Simulation summary

AuBa₈N₂ (C2/c, #15)
functional: r2SCAN+rVV10
mean Bader charge (Ba): 0.68 e
mean Bader charge (Au): -1.68 e
mean Bader charge (N): -1.86 e

Dy₂Re₃Si₅ (P4/mnc, #128)
functional: r2SCAN
mean Bader charge (Dy): 1.58 e
mean Bader charge (Re): -0.82 e
mean Bader charge (Si): -0.14 e

NbP₂S₈ (Cmce, #64)
functional: r2SCAN+rVV10
mean Bader charge (Nb): 1.73 e
mean Bader charge (P): 1.66 e
mean Bader charge (S): -0.63 e

Ca₂Pt₃ScSi₄ (P4̄m2, #115)
functional: r2SCAN
mean Bader charge (Ca): 1.42 e
mean Bader charge (Sc): 1.54 e
mean Bader charge (Pt): -1.90 e
mean Bader charge (Si): 0.33 e

BiCsTl₂ (Pmmn, #59)
functional: r2SCAN+rVV10
mean Bader charge (Cs): 0.69 e
mean Bader charge (Tl): -0.04 e
mean Bader charge (Bi): -0.61 e

Tl5AtCl4 (C2/m)
functional: r2SCAN+rVV10
mean Bader charge (Tl): 0.68 e
mean Bader charge (At): -0.49 e
mean Bader charge (Cl): -0.73 e

C₁₀H₂₂O₄ (P2₁/c, #14)
functional: r2SCAN+rVV10
mean Bader charge (C): 0.21 e
mean Bader charge (H): 0.12 e
mean Bader charge (O): -1.20 e

Cu₂MgSr₂ (Immm, #71)
functional: r2SCAN
mean Bader charge (Sr): 1.21 e
mean Bader charge (Mg): 0.54 e
mean Bader charge (Cu): -1.48 e